First-principles data

| compound | space group | method | result |
|---|---|---|---|
| BaBi2O4 | C2/m | r2SCAN + spin-orbit coupling | spin splitting of the valence band 0.00 meV; coefficient α of the SOC-induced valence-band spin splitting 0.00 eV Å; spin-splitting energy ΔE (CB) 0.00 meV; CB spin-splitting coefficient α 0.00 eV Å |
| NaCaBe2(BO3)2F | Cc | r2SCAN + spin-orbit coupling | spin splitting of the valence band 0.00 meV; spin-splitting energy ΔE (CB) 0.00 meV |
| C18H14O3 | P-1 | r2SCAN + spin-orbit coupling | spin splitting of the valence band 0.00 meV; coefficient α of the SOC-induced valence-band spin splitting 0.00 eV Å; spin-splitting energy ΔE (CB) 0.00 meV; CB spin-splitting coefficient α 0.00 eV Å |
| Ac2PbAt2 | R-3m | r2SCAN + spin-orbit coupling | spin splitting of the valence band 0.00 meV; coefficient α of the SOC-induced valence-band spin splitting 0.00 eV Å; spin-splitting energy ΔE (CB) 0.00 meV; CB spin-splitting coefficient α 0.00 eV Å |
| C2H8Hg3NSb3Se8 | Aem2 | r2SCAN + spin-orbit coupling | spin splitting of the valence band 83 meV; spin-splitting energy ΔE (CB) 6 meV |
| Ca3TeS2 | P-3m1 | r2SCAN + spin-orbit coupling | spin splitting of the valence band 0.00 meV; coefficient α of the SOC-induced valence-band spin splitting 0.00 eV Å; spin-splitting energy ΔE (CB) 0.00 meV; CB spin-splitting coefficient α 0.00 eV Å |
| BaMg2Ti2O7 | Imm2 | r2SCAN + spin-orbit coupling | spin splitting of the valence band 0.00 meV; spin-splitting energy ΔE (CB) 0.00 meV |
| LiCdScBr6 | P-31c | r2SCAN + spin-orbit coupling | spin splitting of the valence band 0.00 meV; coefficient α of the SOC-induced valence-band spin splitting 0.00 eV Å; spin-splitting energy ΔE (CB) 0.00 meV; CB spin-splitting coefficient α 0.00 eV Å |
| FrB3H8 | Cmcm | r2SCAN + spin-orbit coupling | spin splitting of the valence band 0.00 meV; coefficient α of the SOC-induced valence-band spin splitting 0.00 eV Å; spin-splitting energy ΔE (CB) 0.00 meV; CB spin-splitting coefficient α 0.00 eV Å |
| Rb4PdAs2S8 | P-1 | r2SCAN + spin-orbit coupling | spin splitting of the valence band 0.00 meV; coefficient α of the SOC-induced valence-band spin splitting 0.00 eV Å; spin-splitting energy ΔE (CB) 0.00 meV; CB spin-splitting coefficient α 0.00 eV Å |
| CuP4Se4I | Cmce | r2SCAN + spin-orbit coupling | spin splitting of the valence band 0.00 meV; coefficient α of the SOC-induced valence-band spin splitting 0.00 eV Å; spin-splitting energy ΔE (CB) 0.00 meV; CB spin-splitting coefficient α 0.00 eV Å |
| NaAg2AlF6 | R-3 | r2SCAN + spin-orbit coupling | spin splitting of the valence band 0.00 meV; coefficient α of the SOC-induced valence-band spin splitting 0.00 eV Å; spin-splitting energy ΔE (CB) 0.00 meV; CB spin-splitting coefficient α 0.00 eV Å |